Calculations on the gas-phase dissociative electron attachment e⁻ + InH2(SMe) → InH(SMe)⁻ + H with B2GP-PLYP-D3(BJ)//ωB97X-D3(BJ) (remark: not checked against measurements) yield a thermochemical reaction threshold ΔE(0 K) of 0.96 eV.
With ωB97M-V//ωB97X-D3(BJ), we obtain for the gas-phase dissociative ionization e⁻ + Sn(allyl)Cl3 → SnCl3 + allyl⁺ + 2 e⁻ (remark: not checked against measurements) a thermochemical reaction threshold ΔE(0 K) of 10.24 eV.
With ωB97M-V//ωB97X-D3(BJ), we obtain for the gas-phase dissociative electron attachment e⁻ + Mo(NtBu)2H2 → Mo(NtBu)2H⁻ + H (remark: not checked against measurements; a ground state's spin is unsure) a thermochemical reaction threshold ΔE(0 K) of 1.65 eV.
Calculations on the gas-phase dissociative ionization e⁻ + SnOF → SnF + O⁺ + 2 e⁻ with B2GP-PLYP-D3(BJ)//ωB97X-D3(BJ) (remark: not checked against measurements) yield a thermochemical reaction threshold ΔE(0 K) of 17.01 eV.
With B2GP-PLYP-D3(BJ)//ωB97X-D3(BJ), we obtain for the gas-phase dissociative ionization e⁻ + Ni(CO)2(PF3) → Ni(CO)2⁺ + PF3 + 2 e⁻ (remark: not checked against measurements; the double hybrid and the other functionals disagree) a thermochemical reaction threshold ΔE(0 K) of 10.53 eV.
With r2SCAN-D4//ωB97X-D3(BJ), we obtain for the gas-phase ion-pair formation e⁻ + HiPr-amd → iPr-amd⁺ (rearranged) + H⁻ + e⁻ (parent molecule: N,N'-diisopropylacetamidine) (remark: not checked against measurements) a thermochemical reaction threshold ΔE(0 K) of 8.86 eV.
Calculations on the gas-phase dissociative electron attachment e⁻ + InMe2(CH2Ph) → InMe2⁻ + CH2Ph with B2GP-PLYP-D3(BJ)//ωB97X-D3(BJ) (remark: not checked against measurements; spin-contaminated) yield a thermochemical reaction threshold ΔE(0 K) of 1.17 eV.
With CCSD(T)//ωB97X-D3(BJ), we obtain for the gas-phase ion-pair formation e⁻ + SH(OEt) → S(OEt)⁺ + H⁻ + e⁻ (remark: not checked against measurements) a thermochemical reaction threshold ΔE(0 K) of 11.24 eV.